DFT results

transition-state theory on optB88-vdW//r²SCAN+rVV10 predicts that the reaction O-[C6H11]* + MoCl5 → O-MoCl4* + [C6H11]Cl at a full inhibitor layer of 3-hexyne (bound by hexyne + H* → C6H11*; 2.5 per nm²), less one molecule per cell, on a-HfO2 with an OH site density of 6.7 sites/nm² (1.19 nm² supercell, gas pressure 10 Pa) (remark: not checked against measurements; one patch of a glass that a learned potential made; with estimated vibrations) has a log10 of the rate constant of the reaction from the adsorbed state in s⁻¹ (400 °C) of 1.0. transition-state theory on ωB97M-V//r²SCAN+rVV10 gives the reaction [C5H6N]* + Ru(tmm)(CO)3 → [C5H6N]Ru(tmm)(CO)2* + CO (Ru(tmm)(CO)3 = tricarbonyl(trimethylenemethane)ruthenium) at a full inhibitor layer of pyridine (bound by pyridine + H* → C5H6N*; 1.4 per nm²) on amorphous TiO2 with 4.1 OH per nm² (1.46 nm² cell, gas at 10 Pa) (remark: not checked against measurements; from a constrained structure, not a true saddle; one patch of a glass that a learned potential made; the reference layer relaxed to a lower form; with estimated vibrations) a log10 of the rate constant of the reaction from the adsorbed state in s⁻¹ (250 °C) of -9.1. transition-state theory on rev-vdW-DF2//r²SCAN+rVV10 gives the reaction [S]* + Ta(NMe2)5 → NMe2* + [S]Ta(NMe2)4* (Ta(NMe2)5 = pentakis(dimethylamido)tantalum) at a full inhibitor layer of butanethiol (bound by BuSH → C4H9* + S* + ½ H2; 2.7 per nm²), less one molecule per cell, on bare W(110) surface (1.48 nm² supercell, gas pressure 10 Pa) (remark: not checked against measurements; from a constrained structure, not a true saddle; with estimated vibrations) a log10 of the rate constant of the reaction from the adsorbed state in s⁻¹ (250 °C) of 0.1. transition-state theory on optB88-vdW//r²SCAN+rVV10 predicts that the reaction Hf(NMe2)4 → C8H23HfN4* + H* (by C-H scission; Hf(NMe2)4 = tetrakis(dimethylamido)hafnium) at a full inhibitor layer of butylphosphonic acid (bound by BuPO3H2 → PC4H10O3* + ½ H2; 5.7 per nm²) on bare Ru(0001) surface (1.57 nm² supercell, gas pressure 10 Pa) (remark: not checked against measurements; a surface atom is drawn up, over an unknown barrier; from a constrained structure, not a true saddle; its electronic state is in doubt; the reference layer relaxed to a lower form; with estimated vibrations) has a log10 of the rate constant of the reaction from the adsorbed state in s⁻¹ (250 °C) of -72.3. transition-state theory on HSE06-D3(BJ)//r²SCAN+rVV10 gives the reaction [C4H10N]H* + Ru(EtCp)2 → [C4H10N]Ru(EtCp)* + EtCpH (Ru(EtCp)2 = bis(ethylcyclopentadienyl)ruthenium) at a full inhibitor layer of butylamine (bound by BuNH2 → C4H11N*; 1.7 per nm²) on a-Si3N4 slab terminated by NH2 (4.3 nm⁻²) and NH (4.3 nm⁻²) (1.16 nm² supercell, gas pressure 10 Pa) (remark: not checked against measurements; a spectator ligand has slipped on or left its metal; an unconfirmed saddle; its edge-sharing tetrahedra may be unusually reactive; one patch of a glass that a learned potential made; other bonds change too; the slab has a lower form; with estimated vibrations) a log10 of the rate constant of the reaction from the adsorbed state in s⁻¹ (250 °C) of -22.1. transition-state theory on ωB97M-V//r²SCAN+rVV10 predicts that the reaction O-H* + MoO2Cl2 → O-MoO2Cl* + HCl at a full inhibitor layer of 1,2,4-triazole (bound by triazole + OH* → C2H2N3* + H2O; 3.4 per nm²) on a-SiO2 with an OH site density of 4.1 sites/nm² (1.45 nm² supercell, gas pressure 10 Pa) (remark: not checked against measurements; one patch of a glass that a learned potential made; the slab has a lower form; with estimated vibrations) has a log10 of the rate constant of the reaction from the adsorbed state in s⁻¹ (400 °C) of -5.3. transition-state theory on ωB97M-V//r²SCAN+rVV10 predicts that the reaction Mo(CO)6 → Mo(CO)5* + CO at a full inhibitor layer of methanesulfonic acid (bound by MeSO3H + OH* → CH3SO3* + H2O; 3.6 per nm²), less one molecule per cell, on a-Al2O3 with an OH site density of 7.2 sites/nm² (1.11 nm² supercell, gas pressure 10 Pa) (remark: not checked against measurements; from a constrained structure, not a true saddle; one patch of a glass that a learned potential made; the slab has a lower form; with estimated vibrations) has a log10 of the rate constant of the reaction from the adsorbed state in s⁻¹ (250 °C) of -4.0. transition-state theory on rev-vdW-DF2//r²SCAN+rVV10 predicts that the reaction aniline → NHPh* + H* (by N-H scission) on w-CoO(0001) with a bridging OH density of 5.7 × 10¹⁴ cm⁻² (Co native oxide model) (1.40 nm² supercell, gas pressure 10 Pa) (remark: this method missed its lab check on sticking probabilities; a lower path may exist; includes a rearrangement of the surface; this method nearly closes the oxide's gap; with estimated vibrations) has a log10 of the rate constant of the reaction from the adsorbed state in s⁻¹ (250 °C) of 4.8.